Calculated properties

| crystal | case | method | remark | result |
|---|---|---|---|---|
| wurtzite-type AlN(0001) layer contacted on both sides by grounded VN(110) electrodes | single-domain slab with 8 cation planes, VN in the NaCl structure strained to fit it, atomically abrupt interfaces | RPBE on r2SCAN+rVV10 geometries | not checked against measurements; the electrode is strained by up to 7.3%; an electrode reconstructed | electric field across the film thickness (negative when opposing the polarisation) -2.7 MV/cm |
| a shorted capacitor of polar (Pca21) Hf0.5Zr0.5O2 (001) between Mo(110) electrodes | 8 cation planes thick, ordered alloy, bcc Mo strained to fit the film, abrupt single-domain model, polarization counted from cubic fluorite, with 1/6 O removed for each outermost cation at its top interface, polarized toward the top interface | LDA on r2SCAN+rVV10 geometries | not checked against measurements | electric field across the film thickness (negative when opposing the polarisation) -0.8 MV/cm |
| tetragonal P4mm KNbO3(001) slab between two Ir-terminated IrAl(001) contacts held at the same potential | 17 cation layers, NbO2-terminated, CsCl-type IrAl strained to match the film, abrupt interfaces, single domain | LDA on r2SCAN+rVV10 geometries | not checked against measurements; the electrode is strained by up to 6.1%; sensitive to the k-mesh; carriers spilled into the film in r2SCAN+rVV10, so barriers and fields reflect a pinned band edge, not the interface | electric field across the film thickness (negative when opposing the polarisation) -1.8 MV/cm |
| short-circuited W(110)/Hf0.5Zr0.5O2(001)/W(110) capacitor with a polar Pca2_1 film | 8 cation planes thick, ordered alloy, bcc W strained to fit the film, abrupt single-domain model, polarization counted from cubic fluorite, with 1/2 O removed and 1/2 F added for each outermost cation at its top interface, polarized toward the top interface | TASK on r2SCAN+rVV10 geometries | not checked against measurements | electric field across the film thickness (negative when opposing the polarisation) 0.9 MV/cm |
| shorted MIM capacitor with a wurtzite Al0.67Sc0.33N(0001) dielectric and Pt(111) electrodes | 8 cation planes thick, ordered alloy with zigzag chains of the rarer cation, fcc Pt strained to fit the film, single domain, with 1 N added for each outermost cation at its top interface, polarized toward the top interface | PBEsol on r2SCAN+rVV10 geometries | not checked against measurements | electric field across the film thickness (negative when opposing the polarisation) -0.1 MV/cm |
| FE BaTiO3 (tetragonal, P4mm, (001) orientation) contacted on both sides by VN(001) electrodes shorted together | 17 cation planes thick, ending in BaO, rock-salt VN strained to fit the film, abrupt single-domain model | LDA on r2SCAN+rVV10 geometries | not checked against measurements; carriers spilled into the film in r2SCAN+rVV10, so barriers and fields reflect a pinned band edge, not the interface | electric field across the film thickness (negative when opposing the polarisation) 1.5 MV/cm |
| hexagonal wurtzite GaN(0001) slab between the Si-terminated (111) surfaces of two CoSi2 electrodes shorted together | CaF₂-structure CoSi2 strained onto a film of 8 cation planes, atomically abrupt contacts, single-domain state | RPBE on r2SCAN+rVV10 geometries | not checked against measurements; an electrode reconstructed; a band edge is near the Fermi level in r2SCAN+rVV10, so carriers may spill into the film | electric field across the film thickness (negative when opposing the polarisation) 4.6 MV/cm |
| short-circuited Cu(111)/Hf0.5Zr0.5O2(001)/Cu(111) capacitor with a polar Pca2_1 film | 8 cation layers thick, ordered alloy, fcc Cu strained to match the film, abrupt interfaces, single domain, polarization relative to cubic fluorite | r2SCAN+rVV10 | not checked against measurements | electric field across the film thickness (negative when opposing the polarisation) 2.7 MV/cm |
| shorted SrRuO3(001)/BaTiO3(001)/SrRuO3(001) MFM stack (tetragonal P4mm ferroelectric, RuO2 electrode termination) | 17 cation planes thick, ending in BaO, cubic perovskite SrRuO3 strained to fit the film, abrupt single-domain model, with Ca in place of all the outermost cations at its top interface, polarized away from the top interface | r2SCAN+rVV10 | not checked against measurements; sensitive to spin; a band edge is near the Fermi level in r2SCAN+rVV10, so carriers may spill into the film | electric field across the film thickness (negative when opposing the polarisation) -2.4 MV/cm |
| hexagonal wurtzite GaN(0001) slab between the Ta-terminated (111) surfaces of two TaC electrodes shorted together | B1-phase TaC strained in plane to the film's lattice parameters, 8 cation layers in the film, monodomain | PBEsol on r2SCAN+rVV10 geometries | not checked against measurements; an interface reacted; a band edge is near the Fermi level in r2SCAN+rVV10, so carriers may spill into the film | electric field across the film thickness (negative when opposing the polarisation) -2.1 MV/cm |
| ferroelectric t-PbTiO3(001) (P4mm) between (001)-oriented platinum plates with no voltage across them | 13 cation planes thick, ending in TiO2, fcc Pt strained to fit the film, abrupt single-domain model | RPBE on r2SCAN+rVV10 geometries | not checked against measurements; a band edge is near the Fermi level in r2SCAN+rVV10, so carriers may spill into the film | electric field across the film thickness (negative when opposing the polarisation) -2.1 MV/cm |
| a shorted capacitor of monoclinic (P21/c) ZrO2 (001) between Si-ended CoSi2(001) electrodes | 8 cation planes thick, clamped to the polar phase's lattice, twofold axis a along the polar phase's long axis, fluorite-type CoSi2 strained to fit the film, abrupt single-domain model | TASK on r2SCAN+rVV10 geometries | not checked against measurements | OOP electric field magnitude in the film 0.0 MV/cm |
| short-circuited VN(111)/Pca2_1-ZrO2(001)/VN(111) heterostructure with each electrode terminated by its N plane | 8 cation monolayers, rocksalt VN epitaxially strained to the ferroelectric, atomically sharp interfaces, monodomain, P referenced to the Fm-3m fluorite phase | PBEsol on r2SCAN+rVV10 geometries | not checked against measurements; the electrode is strained by up to 5.0%; an electrode reconstructed | electric field across the film thickness (negative when opposing the polarisation) 2.6 MV/cm |
| a shorted capacitor of wurtzite AlN (0001) between Pt(111) electrodes | 8 cation planes thick, fcc Pt strained to fit the film, abrupt single-domain model | RPBE on r2SCAN+rVV10 geometries | not checked against measurements; an electrode reconstructed | electric field across the film thickness (negative when opposing the polarisation) -0.1 MV/cm |
| shorted MIM capacitor with a wurtzite Al0.67Sc0.33N(0001) dielectric and Pd(111) electrodes | monodomain ferroelectric 8 cation layers thick, fcc Pd strained to be commensurate with it, less abundant cation ordered into zigzag chains, sharp interfaces | RPBE on r2SCAN+rVV10 geometries | not checked against measurements | electric field across the film thickness (negative when opposing the polarisation) -1.4 MV/cm |
| slab of hexagonal wurtzite Al0.67Sc0.33N(0001) in contact on both sides with the (0001) surface of short-circuited rhenium electrodes | monodomain film with 8 cation planes and abrupt contacts, chemically ordered with the minority cation in zigzag chains, lattice mismatch taken up by straining the hcp Re | self-consistent HSE06 on r2SCAN+rVV10 geometries | not checked against measurements; a hybrid is unreliable in the metal | electric field across the film thickness (negative when opposing the polarisation) 0.1 MV/cm |